compound & symmetry & system & theory & remark & result \\
\hline
clean MgO(100) & - & N atom (bonded to 2 C and Si, and to Mg of the surface; one of 2 alike) of intact adsorbed SiMe2(NMe2)2, at a coverage of 0.71/nm² & r2SCAN ΔSCF on r2SCAN+rVV10 geometries & its lab check passed, but had no case like this & N 1s binding energy (referenced to the vacuum level of the adsorbate-free surface, calibrated to one measured line) 403.98 eV \\
GaSb:Si (F-43m, [Si] = 1.1×10²¹ cm⁻³, 6.25% of the Sb sublattice) & - & non-SOC calculation, ordered array of charge-neutral dopants, undoped r2SCAN+rVV10 cell parameters & LAK on r2SCAN geometries & the same calculation in HSE06 missed its lab check & calculated carrier-induced bandgap shift at matched hole density (undoped host, uniform neutralising background) -0.010 eV; blue shift of the absorption edge of the undoped host at the same hole concentration in jellium 0.694 eV; optical effective mass of the undoped host with the same number of holes in a jellium background 0.356 m_0; unscreened intraband plasma energy ħω_p of the undoped host cell charged with an equal number of holes in jellium 2.06 eV \\
wurtzite ZnO & P63mc & Ir on Zn's site, charge 0, spin 3/2, about C3v symmetry, nucleus: O with 3 Zn at 1.96 to 1.97 Å and 1 Ir at 2.13 Å, 2.13 Å from the atom with the most spin & DD-PBE0 on HSE06 geometries & - & ¹⁷O A_iso -17.0 MHz; ¹⁷O anisotropic HFCC A_aniso (A∥ = A_iso + 2A_aniso) -2.94 MHz; eQV_zz/h at the ¹⁷O nucleus -1.53 MHz; spin density integrated over the atom's Voronoi cell 0.140 electrons \\
Ga dangling bond with two As and one O back-bond near the Al2O3/Ga-terminated GaAs(001) interface & - & 0.8 Å into the GaAs from interface 1, the upper cation-terminated (001) face of GaAs against Al2O3, total charge 0, reaction: among the atoms of Ga-H + H′2, a step that breaks Al-H and H-H and forms Ga-H and H-H & r2SCAN+rVV10 & one path at one site in one model; the start was held apart, and is no minimum; not checked against measurements & initial-state energy E_IS referenced to the isolated neutral passivated dangling bond and H2(g) 1.57 eV \\
cubic Y2O3 & Ia-3 & Zn on Y's site, on the Y site with 6 O neighbours at a mean 2.28 Å, net spin 1 μB at charge 0 and 0 μB at charge -1 & DD-r2SCAN & the same atoms are lower as another defect; such values missed their lab check & vertical emission energy for radiative electron capture at charge state 0 3.63 eV; vertical electron photoionization energy of the defect in charge state -1 6.18 eV \\
initially bare Si(111), with adatoms and rest atoms (2×2), after adsorbing 2.6 Br per nm² & - & removal of one surface atom as SiBr(g), 1.53 nm² cell & rev-vdW-DF2//r2SCAN+rVV10 & not checked against measurements; an upper bound & E_removal (easiest site found, any ligands from the surface) 4.37 eV \\
Ni monomer on the bare WC(0001) surface with W termination & - & - & r2SCAN+rVV10 & - & shortest interatomic distance to W at the equilibrium adsorption site (lowest in energy) 2.44 Å; h_ad at the global-minimum site (zero at the clean surface's outermost atom) 1.76 Å; net atomic charge from Bader analysis at the most stable site -0.37 e; magnitude of the Hirshfeld atomic spin population N↑ − N↓ of the adatom at the minimum-energy site 0.00 μ_B \\
the reaction CH3C(O)O* + O* → CH2C(O)O* + OH* on Ir(100) & - & - & rev-vdW-DF2 & this method missed its lab check; the barrier may be too low, as DFT didn't follow the whole path; a lower minimum lies just before the saddle & barrier height from the separately adsorbed reactants 1.21 eV \\
baddeleyite-type hafnium oxide & - & Ti_Hf–N_i center, M_tot = 0 μ_B at q = -1, M_tot = 1 μ_B at q = -2, metastable state at q = -2 & hybrid DFT (HSE06) & one charge is never the lowest (negative U) & generalized coordinate change ΔQ, charge states -1/-2 4.71 amu^½ Å; ΔR_max between charge states -1 and -2 0.62 Å \\
Ga-Zn-O in the amorphous phase (Ga:Zn at. ratio 1:1) & - & nearest metal to an H on metal at an O vacancy holding one H (charge -1; with two electrons trapped on metals) & r2SCAN ΔSCF & not checked against measurements; a learned potential made the glass; without the cell's charged background, about 0.2 eV higher per unit of positive charge; some sites may ionize in a larger cell; some sites aren't minima in HSE06; some sites include a lasting rearrangement of the glass & avg. ΔBE(Zn 2p) (11 Zn sites, vs. mean Zn BE of the defect-free film) -0.01 eV; Zn 2p BE shift vs. the defect-free film's Zn mean (lowest of 11 Zn sites) -0.48 eV; highest Zn 2p core-level shift among 11 Zn sites, relative to the mean Zn 2p binding energy of the defect-free film 0.55 eV \\
wurtzite cadmium sulfide & No. 186 & I_S defect, best-case growth conditions for incorporation, μ_I = -1.06 eV and μ_S = -1.57 eV with the elemental standard states as zero & r2SCAN+rVV10 with HSE06 band edges & not converged with the cell's size; not checked against measurements & formation energy at the VBM for charge state +1 -1.34 eV; formation energy (E_F = E_g/2) -0.23 eV \\
addition reaction WO2Cl2 + HCOOH → WO(HCOO)(OH)Cl2 in the gas phase & - & - & PBE0-D3(BJ)//ωB97X-D3(BJ) & not checked against measurements; part of the path wasn't followed, so the barrier may be higher & TS enthalpy at 298 K relative to separated reactants (singlet pathway, step 2 of 2) -36.2 kJ mol⁻¹ \\